Computed values

SrGe2 (space group R-3m)
functional: HSE06 hybrid DFT
remark: doubtful: it includes the strain energy of another functional's geometry
E_f: -0.48 eV/atom

Fe5Sn (space group Cmmm, #65)
functional: r2SCAN meta-GGA
E_f: 0.09 eV/atom

BaF8Pb3 (space group Pm-3m, #221)
functional: r2SCAN meta-GGA
E_f: -2.96 eV/atom

AgFeI4 (space group I-4)
functional: r2SCAN meta-GGA
remark: not the ground state
E_f: -0.51 eV/atom

Cd3HgS2Te2 (space group P3m1, #156)
functional: SCAN
remark: doubtful: it includes the strain energy of another functional's geometry
E_f: -0.48 eV/atom

CdHgZn2S4 (space group R3m)
functional: r2SCAN meta-GGA
E_f: -0.72 eV/atom

SSi2Te3 (space group Cm, #8)
functional: DFT-LDA
E_f: -0.13 eV/atom

RbN3 (rubidium azide) (space group P4/mmm, #123)
functional: DFT (PBEsol)
E_f: -0.22 eV/atom
observed: RbN3 (I4/mcm): formation enthalpy -0.29 kJ/mol

Al4GeMn4Si3 (space group I4mm, #107)
functional: DFT (PBEsol)
E_f: -0.32 eV/atom

AsGa2In2P3 (space group R3m, #160)
functional: r2SCAN meta-GGA
E_f: -0.41 eV/atom

As7GaIn6 (space group R3m, #160)
functional: BEEF-vdW
remark: doubtful: it includes the strain energy of another functional's geometry
E_f: -0.21 eV/atom

AlInNb2O8 (space group Cm, #8)
functional: DFT (PBEsol)
E_f: -2.56 eV/atom

Au3SbSeTe3 (space group R3m, #160)
functional: DFT-LDA
E_f: 0.01 eV/atom

Ag2PbSiTe4 (space group I-42m, #121)
functional: r2SCAN meta-GGA
E_f: -0.16 eV/atom

AgCu3 (space group I4/mmm, #139)
functional: optB88-vdW
E_f: 0.08 eV/atom

BaSeO4 (barium selenate) (space group I41/amd, #141)
functional: DFT (PBEsol)
E_f: -1.73 eV/atom
observed: BaSeO4 (Pnma): formation enthalpy -280 kcal/mol (298 K)

HfLi2MgSe4 (space group P2/m, #10)
functional: WC
remark: doubtful: it includes the strain energy of another functional's geometry
E_f: -1.31 eV/atom

Cr2FeMo (space group Fm-3m, #225)
functional: DFT (PBEsol)
remark: not the ground state
E_f: 0.16 eV/atom

Rb2PBr5 (space group I4mm)
functional: r2SCAN meta-GGA
E_f: -1.30 eV/atom

Ag2HfBr4Cl2 (space group C2/m)
functional: r2SCAN+rVV10
E_f: -1.35 eV/atom

CuF2Na (space group P63/mmc, #194)
functional: DFT (PBEsol)
E_f: -1.69 eV/atom

V6InSb (space group Pm-3)
functional: SOGGA11
E_f: -0.09 eV/atom

SnPbCd2SeTe3 (space group Pm)
functional: SevenNet-0 (machine-learned potential)
E_f: -0.39 eV/atom

cubic Laves phase Ni2Zr
functional: MACE-MPA-0 (machine-learned potential)
E_f: -0.41 eV/atom